Compound & Symmetry & System & Theory & Remark & Result \\
\hline
3C-SiC & - & Co$_{\mathrm{C}}$ center, charge state +2, 1 unpaired electron, off-center Co, resembling a vacancy-interstitial pair, phonon-carrier scattering neglected, defect concentration 1×10²⁰ cm⁻³ & r²SCAN + T-matrix and Boltzmann transport & this method missed its lab check on dopants that give free carriers; leaves out scattering by the defect's spin or reorientation; may not be converged in the phonon mesh; rough, as a distortion around the defect is nearly unstable & lattice thermal conductivity at 300 K with defect scattering from the mass difference only 267 W/(m·K) \\
2H-MoS2 (P63/mmc) with Re on 2% of the Mo sites (3.7×10²⁰ cm⁻³) & - & bulk layered crystal, periodic array of neutral dopants, at the undoped r2SCAN+rVV10 lattice, no spin-orbit coupling & r²SCAN on r²SCAN+rVV10 geometries & not checked against measurements & E$_{F}$ relative to the CB edge (undoped host, rigid bands, equal number of added electrons) 0.075 eV; rigid-band DOS at E$_{F}$ of the host at the same n-type carrier concentration 1.2e+22 per eV per cm³ \\
h-BN & P63/mmc & C on N's site next to interstitial H, at the measured lattice, charge -1, spin 1/2, about C3v symmetry & PBEsol on HSE06 geometries & this charge is never the stable one & total spin population on the B atoms 0.67 electrons; total spin population on the C atoms 0.06 electrons; total spin population on the H atoms 0.17 electrons; total spin population on the N atoms 0.10 electrons \\
gas-phase oxidative addition of Si$_{2}$H$_{6}$ to CoCl$_{2}$ to form Co(SiH$_{3}$)$_{2}$Cl$_{2}$ & - & - & ωB97X-D3(BJ) & a species has a lower, rearranged form; the bond is only partly broken in the product; a species is a high-lying doublet, not what would really form & r(Si···Si) in the product, broken bond 2.75 Å; residual Mayer bond order of the cleaved Si-Si bond in the product 0.24; product Co-Si bond length (bond formed by the reaction) 2.26 Å; Co-Si Mayer BO (bond formed, product) 0.73; q$_{Hirshfeld}$(Co) in the product 0.11 e \\
amorphous oxide with a metal composition of In:Ga:Zn = 4:1:1 & - & nearest metal to an H on metal at an O vacancy holding one H (charge -1; with two electrons trapped on metals) & r²SCAN ΔSCF & not checked against measurements; a learned potential made the glass; most sites may ionize in a larger cell; some sites aren't minima in HSE06; most sites are probably less stable than at charge +1 & site-to-site variation (1σ) in the Ga 2p core-level shift across the 4 sites where the atom in question is Ga 0.09 eV \\
the transition state of the gas-phase protolysis TiF4 + CH3SH → Ti(CH3S)F3 + HF & - & singlet path & ωB97X-D3(BJ) & - & Ti···F separation in the bond undergoing cleavage 2.08 Å; Mayer bond index of the breaking Ti···F bond 0.44; H···S separation in the bond undergoing cleavage 1.63 Å; Mayer bond index of the breaking H···S bond 0.49; bond-forming Ti···S distance 2.44 Å; Mayer's bond order for the nascent titanium-sulfur bond 0.81 \\
F⁻-induced Si–O bond scission in the SiO$_{2}$ model cluster Si(OSiH$_{3}$)(OH)$_{2}$-OSiH$_{3}$ in water & - & etchant at 1 mol/L, no additional explicit waters, associative path & ωB97M-V/C-PCM//B3LYP-D4 & this method missed its lab check; the change with temperature is unreliable; with so few waters the barrier may be far off & common logarithm of the transition-state theory (TST) rate per bond per second in 1 molar etchant at 80 °C 7.0 \\
clean p(2×2)-reconstructed Ge(100) surface with asymmetric (buckled) dimers after uptake of 12.5 I atoms/nm² & - & reaction 1/2 I2(g) → I(surface), surface unit cell of 1.28 nm² & r²SCAN+rVV10 & this method missed its lab check on metals; a lower structure may exist; a rebuilt layer, which a real surface needn't reach & ΔE$_{r}$ averaged over coverage from 0 to this value -1.00 eV; mean reaction energy between 9.4 nm⁻² and this coverage -0.53 eV \\